DFT results

r²SCAN gives Cr1 Nd1 O1 S2 [C2/m] a Curie temperature without 4f moments of 75 K, a mean field temperature without 4f moments of 157 K, a Curie Weiss temperature without 4f moments of 152 K, a magnon bandwidth of 48 meV, a spin wave stiffness of 30 meV Å² and an exchange stiffness of 0.43 pJ/m.